We ran r2SCAN+U on CeAsO4 (P21/c) and found that its cerium 5d occupation number per atom is 1.0, its Ce 5d-band center vs. VBM (occupied states) is -5.21 eV, its cerium 4f occupation number per atom is 1.2, its Ce 4f-band center vs. VBM (occupied states) is -0.26 eV, its arsenic 4s occupation number per atom is 0.5 and its As 4s-band center vs. VBM (occupied states) is -10.26 eV.
We ran r2SCAN meta-GGA on La2AcGaN4 (Cmcm) and found that its lanthanum 5d occupation number per atom is 1.5, its La 5d-band center vs. VBM (occupied states) is -2.05 eV, its lanthanum 4f occupation number per atom is 0.2, its La 4f-band center vs. VBM (occupied states) is -1.17 eV, its gallium 4s occupation number per atom is 0.8 and its Ga 4s-band center vs. VBM (occupied states) is -7.66 eV.
When Fr4HgBi2 intermetallic (R-3m) is calculated with r2SCAN+rVV10, the mercury 5d occupation number per atom is 9.9, the Hg 5d-band center vs. VBM (occupied states) is -7.14 eV, the bismuth 6s occupation number per atom is 1.9, the Bi 6s-band center vs. VBM (occupied states) is -9.87 eV, the bismuth 6p occupation number per atom is 4.5 and the Bi 6p-band center vs. VBM (occupied states) is -0.75 eV.
We ran r2SCAN+rVV10 on C12H8MnN8 (P21) and found that its hydrogen 1s occupation number per atom is 0.6 and its H 1s-band center vs. VBM (occupied states) is -6.87 eV.
We ran r2SCAN+rVV10 on barium lanthanum sulfide (Ba3LaS4) (P2/c) and found that its barium 5p occupation number per atom is 6.0, its occupied Ba 5p band center relative to the Fermi level is -14.22 eV, its lanthanum 5d occupation number per atom is 2.0, its lanthanum 4f occupation number per atom is 0.2, its occupied La 4f band center relative to the Fermi level is -3.37 eV and its sulfur 3p occupation number per atom is 5.2.
We ran r2SCAN meta-GGA on Sc4SnSiN (Cmcm) and found that its scandium 3d occupation number per atom is 1.7, its occupied Sc 3d band center relative to the Fermi level is -2.57 eV, its tin 5s occupation number per atom is 1.4, its occupied Sn 5s band center relative to the Fermi level is -8.01 eV, its tin 5p occupation number per atom is 3.4 and its occupied Sn 5p band center relative to the Fermi level is -2.45 eV.
When BeSnAsP (I212121) is calculated with r2SCAN meta-GGA, the tin 5s occupation number per atom is 1.3, the Sn 5s-band center vs. VBM (occupied states) is -8.00 eV, the tin 5p occupation number per atom is 2.2, the arsenic 4s occupation number per atom is 1.4, the As 4s-band center vs. VBM (occupied states) is -11.00 eV and the arsenic 4p occupation number per atom is 3.6.
When yttrium nickel gallium germanide (Y3NiGa3Ge2) (P-62m) is calculated with r2SCAN meta-GGA, the yttrium 4d occupation number per atom is 2.2, the occupied Y 4d band center relative to the Fermi level is -2.79 eV, the nickel 3d occupation number per atom is 8.8, the occupied Ni 3d band center relative to the Fermi level is -2.25 eV, the gallium 4s occupation number per atom is 1.1 and the occupied Ga 4s band center relative to the Fermi level is -6.88 eV.